Calculated properties

Formula & System & Functional & Remark & Result \\
\hline
In-Ga-Zn oxide (amorphous, 1:3:2 metal atomic ratio) & O atom (bonded to 2 Ga and 1 Zn; 3.37 Å from the defect) at interstitial H (charge +1; as a hydroxyl; nearest metals Zn at 2.3 Å, In at 2.6 Å, Ga at 2.8 Å, Zn at 2.9 Å and Ga at 2.9 Å) & HSE06 on r²SCAN geometries & such values missed their lab check; a learned potential made the glass; includes a lasting rearrangement of the glass & NQCC C_Q for ¹⁷O -5.56 MHz \\
Si(OEt)4 adsorbed on a free monolayer of WS2 & coverage 0.72 per nm², intact & ωB97M-V//r²SCAN+rVV10 & not checked against measurements & adsorption energy (negative if bound) -0.89 eV \\
O vacancy near the interface of HfO2/SiO2 on Si(001) (model 2) & 3.7 Å deep in a-HfO$_2$, measured from interface 3, the 2nd SiO$_2$/HfO$_2$ interface, 3-fold Hf-coordinated site & TASK & one site in one model; shallow levels aren't counted; a lower structure may be missing & equilibrium charge state at E$_F$ = E$_{VBM}$ of Si 2 e; defect charge state with the Fermi level at the Si conduction band edge 0.00 e \\
substitutional Ir at a site 2.3 Å below the Pt(111) surface & - & BEEF-vdW on rescaled rev-vdW-DF2 geometries & the same calculation in rev-vdW-DF2 missed its lab check on pure metals & formation energy of substitutional Ir on the Pt site (referenced to the elemental solids) 0.28 eV; impurity segregation energy, E(this site) − E(same site type 4.6 Å deep) 0.04 eV \\
Nb_Al point defect in a-Al$_2$O$_3$ sandwiched by Ru(0001) contacts & distance to the outermost electrode plane 2.1 Å, interface 1, neighbours: 3 O, 2 Ru, sheet density 10.5×10¹³ cm⁻² & GGA-PBEsol & one site in one model & number of electrons transferred from the defect to the electrode (Bader) 0.15; Bader charge of the Nb atom 1.81 e \\
amorphous oxide of Ga and Zn in the atomic ratio 5:1 & O atom (bonded to 2 Ga and 1 Zn; 3.30 Å from the defect) at an O vacancy (charge 0; the missing O was bonded to 3 Ga and 1 Zn; nearest metals Ga at 1.6 Å, Ga at 1.8 Å, Ga at 2.1 Å, Zn at 2.7 Å and Ga at 3.5 Å) & r²SCAN & not checked against measurements; a learned potential made the glass; with the core hole its sign may differ & O 1s BE shift (initial state only) vs. mean O BE of the defect-free film -0.39 eV; ΔE$_B$(O 1s, initial state) with respect to the same site in the defect-free cell -0.26 eV \\
reaction Mo(CH2CHCH2)Cp(CO)2* → MoCp(CO)2* + CH2CHCH2* on Mo(111) & - & harmonic transition-state theory on optB88-vdW//rev-vdW-DF2 & the same calculation in rev-vdW-DF2 missed its lab check on barriers; the barrier may be far too high, as the path may not begin at the reactant's lowest pose & decadic logarithm of the forward rate coefficient in s⁻¹ at 200 °C 1.9; decadic logarithm of the forward rate coefficient in s⁻¹ at 300 °C 4.2; decadic logarithm of the forward rate coefficient in s⁻¹ at 400 °C 5.8 \\
biaxially strained (−1.5%) clean Si(001)-(2×1) & neutral Bi atom on Si's site, 2.29 nm² surface cell & rev-vdW-DF2//r²SCAN+rVV10 & r2SCAN+rVV10 missed its lab check; may include the trapping of the dopant's carrier; the reference's carrier lies at the surface, so it depends on that one's depth & segregation energy to the first (top) atomic layer from the 9th (negative = energetically favored) -2.23 eV; layer-9-to-layer-2 segregation energy, negative values favour segregation -0.68 eV; segregation energy to the 3rd atomic layer from the 9th, between the dimer rows (negative = energetically favored) -0.45 eV; E$_{seg}$, 9th → 3rd layer, under a dimer row (negative if favorable) -0.25 eV; E$_{seg}$(9→4), inter-row site, negative = favourable -0.40 eV; E$_{seg}$, 9th → 4th layer, under a dimer row (negative if favorable) -0.21 eV \\